First-principles data

Q: What does DFT (r2SCAN) give for RbCd(SO4)2 (P-3)?
A: The V<sub>zz</sub>(Rb) is 4.06 ×10²¹ V/m², the asymmetry parameter η of the Rb EFG tensor is 0.00, the absolute value of the nuclear quadrupole coupling constant of rubidium is 13.1 MHz, the highest Rb NQR frequency is 6.56 MHz, the V<sub>zz</sub>(Cd) is -3.18 ×10²¹ V/m² and the asymmetry parameter η of the Cd EFG tensor is 0.00.

Task: estimate the DFT (r2SCAN) result for AgRuTeO<sub>6</sub> (P-31c, No. 163).
Answer: V<sub>zz</sub>(Ag) 0.58 ×10²¹ V/m², asymmetry parameter η of the Ag EFG tensor 0.59, V<sub>zz</sub>(Ru) 3.60 ×10²¹ V/m², asymmetry parameter η of the Ru EFG tensor 0.07, absolute value of the nuclear quadrupole coupling constant of ruthenium 40.1 MHz and highest Ru NQR frequency 12.0 MHz

Task: estimate the DFT (r2SCAN) result for BaAg2HfF8 (P2/m).
Answer: V<sub>zz</sub>(Hf) 27.9 ×10²¹ V/m², asymmetry parameter η of the Hf EFG tensor 0.09, absolute value of the nuclear quadrupole coupling constant of hafnium 2272 MHz and highest Hf NQR frequency 486 MHz

Q: What does DFT (r2SCAN) give for Sr<sub>2</sub>Pd<sub>4</sub>AgGa<sub>3</sub> (P-4m2, No. 115)?
A: The V<sub>zz</sub>(Sr) is 1.28 ×10²¹ V/m², the asymmetry parameter η of the Sr EFG tensor is 0.94, the absolute value of the nuclear quadrupole coupling constant of strontium is 9.47 MHz, the highest Sr NQR frequency is 1.46 MHz, the V<sub>zz</sub>(Ag) is 3.64 ×10²¹ V/m² and the asymmetry parameter η of the Ag EFG tensor is 0.00.

Q: What does r²SCAN+rVV10 give for K<sub>2</sub>ThGeTe<sub>4</sub> (P2/m, No. 10)?
A: The V<sub>zz</sub>(Th) is -13.5 ×10²¹ V/m², the asymmetry parameter η of the Th EFG tensor is 0.51, the absolute value of the nuclear quadrupole coupling constant of thorium is 1012 MHz, the highest Th NQR frequency is 290 MHz, the V<sub>zz</sub>(Ge) is 2.78 ×10²¹ V/m² and the asymmetry parameter η of the Ge EFG tensor is 0.18.

Q: What does DFT (r2SCAN) give for SrRhCuAs<sub>2</sub> (I-4m2, No. 119)?
A: The V<sub>zz</sub>(Sr) is -0.94 ×10²¹ V/m², the asymmetry parameter η of the Sr EFG tensor is 0.00, the absolute value of the nuclear quadrupole coupling constant of strontium is 6.94 MHz, the highest Sr NQR frequency is 1.16 MHz, the V<sub>zz</sub>(Rh) is 4.68 ×10²¹ V/m² and the asymmetry parameter η of the Rh EFG tensor is 0.00.

Task: estimate the DFT (r2SCAN) result for Ag<sub>2</sub>CoTi<sub>2</sub>S<sub>6</sub> (C2/m, No. 12).
Answer: V<sub>zz</sub>(Ti) 3.56 ×10²¹ V/m², asymmetry parameter η of the Ti EFG tensor 0.26, absolute value of the nuclear quadrupole coupling constant of titanium 21.2 MHz and highest Ti NQR frequency 4.52 MHz

Task: estimate the DFT (r2SCAN) result for Y<sub>3</sub>Rh<sub>9</sub>Sn<sub>3</sub>P<sub>2</sub> (P-62m, No. 189).
Answer: V<sub>zz</sub>(Y) -1.10 ×10²¹ V/m², asymmetry parameter η of the Y EFG tensor 0.79, V<sub>zz</sub>(Sn) 1.96 ×10²¹ V/m², asymmetry parameter η of the Sn EFG tensor 0.53, V<sub>zz</sub>(P) -1.16 ×10²¹ V/m² and asymmetry parameter η of the P EFG tensor 0.00

Q: What does DFT (r2SCAN) give for ScMg<sub>3</sub>Zn<sub>8</sub> (R3m, No. 160)?
A: The V<sub>zz</sub>(Sc) is -0.57 ×10²¹ V/m², the asymmetry parameter η of the Sc EFG tensor is 0.00, the absolute value of the nuclear quadrupole coupling constant of scandium is 3.01 MHz and the highest Sc NQR frequency is 0.646 MHz.

Task: estimate the DFT (r2SCAN) result for Y<sub>2</sub>Ni<sub>2</sub>In (Cmmm, No. 65).
Answer: V<sub>zz</sub>(Y) -1.80 ×10²¹ V/m², asymmetry parameter η of the Y EFG tensor 0.35, V<sub>zz</sub>(Ni) 5.06 ×10²¹ V/m², asymmetry parameter η of the Ni EFG tensor 0.65, absolute value of the nuclear quadrupole coupling constant of nickel 19.8 MHz and highest Ni NQR frequency 10.6 MHz

Q: What does r²SCAN+rVV10 give for Cs<sub>2</sub>LiNbTe<sub>4</sub> (Fddd, No. 70)?
A: The V<sub>zz</sub>(Cs) is 4.88 ×10²¹ V/m², the asymmetry parameter η of the Cs EFG tensor is 0.95, the absolute value of the nuclear quadrupole coupling constant of cesium is 0.405 MHz, the highest Cs NQR frequency is 0.078 MHz, the V<sub>zz</sub>(Li) is -0.057 ×10²¹ V/m² and the asymmetry parameter η of the Li EFG tensor is 0.22.

Q: What does r²SCAN+rVV10 give for LiPbPaS<sub>4</sub> (Imma, No. 74)?
A: The V<sub>zz</sub>(Li) is 0.045 ×10²¹ V/m², the asymmetry parameter η of the Li EFG tensor is 0.05, the absolute value of the nuclear quadrupole coupling constant of lithium is 0.043 MHz, the highest Li NQR frequency is 0.022 MHz, the V<sub>zz</sub>(Pb) is 5.09 ×10²¹ V/m² and the asymmetry parameter η of the Pb EFG tensor is 0.32.